MoSTe [R3m], sheet, 4 layers by PBE+D3(BJ) -> average nearest-neighbour interatomic distance 2.516 Å, vertical distance between the top and bottom atoms 22.69 Å, average spacing between adjacent layers 6.433 Å
Pd2GeSi [Pmn2_1, no. 31], (100)-oriented surface, t_film = 7.0 Å by GGA-PBE -> average nearest-neighbour interatomic distance 2.432 Å, geometric slab thickness excluding atomic radii 5.175 Å, shortest interatomic distance d_min 2.367 Å
hcp indium, (0001)-oriented surface, t_film = 7.9 Å by r²SCAN -> average nearest-neighbour interatomic distance 3.275 Å, geometric slab thickness excluding atomic radii 5.263 Å, shortest interatomic distance d_min 3.275 Å
Zr2AlN [P63/mmc], (10-10) surface, 5.6 Å film by GGA-PBEsol -> average nearest-neighbour interatomic distance 2.327 Å, geometric slab thickness excluding atomic radii 5.511 Å, shortest interatomic distance d_min 2.157 Å
InCl [Cmcm], (001) surface, 11.2 Å film by r²SCAN -> average nearest-neighbour interatomic distance 2.801 Å, geometric slab thickness excluding atomic radii 8.645 Å, shortest interatomic distance d_min 2.708 Å
scandium aluminum nitride Sc4AlN5 [I4/mmm, no. 139], (110)-oriented surface, t_film = 4.5 Å by GGA-PBE -> average nearest-neighbour interatomic distance 2.079 Å, geometric slab thickness excluding atomic radii 2.215 Å, shortest interatomic distance d_min 1.951 Å
niobium tungsten oxide NbWO4 [Cmmm, no. 65], (100)-oriented surface, t_film = 14.0 Å by r²SCAN -> average nearest-neighbour interatomic distance 1.964 Å, geometric slab thickness excluding atomic radii 13.68 Å, shortest interatomic distance d_min 1.814 Å
RuCoGeSi [P21], (100) surface, 13.9 Å film by GGA-PBEsol -> average nearest-neighbour interatomic distance 2.326 Å, geometric slab thickness excluding atomic radii 12.87 Å, shortest interatomic distance d_min 2.261 Å
CsLaSi4 [C2221], (110) surface, 6.7 Å film by GGA-PBEsol -> average nearest-neighbour interatomic distance 2.694 Å, geometric slab thickness excluding atomic radii 6.557 Å, shortest interatomic distance d_min 2.367 Å
SnAl2 [P6222], (0001) surface, 13.0 Å film by GGA-PBEsol -> average nearest-neighbour interatomic distance 2.873 Å, geometric slab thickness excluding atomic radii 10.70 Å, shortest interatomic distance d_min 2.819 Å
tantalum arsenide, slab cut parallel to the (100) plane, thickness ~9 Å, Si replacing the outermost As atoms by GGA-PBE -> average nearest-neighbour interatomic distance 2.567 Å, vertical distance between the top and bottom atoms 6.985 Å, substituent–host nearest-neighbor distance in the film 2.501 Å
platinum digermanide [Pnnm, no. 58], (010)-oriented surface, t_film = 15.5 Å by GGA-PBEsol -> average nearest-neighbour interatomic distance 2.482 Å, geometric slab thickness excluding atomic radii 13.81 Å, shortest interatomic distance d_min 2.446 Å
SiGe3O8 [P1, no. 1] by GGA-PBEsol (remark: doubtful) -> average nearest-neighbour interatomic distance 1.696 Å, average distance between Ge and its 4 nearest neighbours 1.749 Å
TaGeSi [C2, no. 5], (001)-oriented surface, t_film = 6.7 Å by GGA-PBEsol -> average nearest-neighbour interatomic distance 2.609 Å, geometric slab thickness excluding atomic radii 4.885 Å, shortest interatomic distance d_min 2.554 Å
hafnium zirconium carbide HfZrC2 [R-3m, no. 166], (10-10)-oriented surface, t_film = 5.7 Å by GGA-PBEsol -> average nearest-neighbour interatomic distance 2.135 Å, geometric slab thickness excluding atomic radii 4.385 Å, shortest interatomic distance d_min 2.123 Å
In5As2Sb3 [R3m], (11-20) surface, 9.0 Å film by r²SCAN -> average nearest-neighbour interatomic distance 2.727 Å, geometric slab thickness excluding atomic radii 7.707 Å, shortest interatomic distance d_min 2.619 Å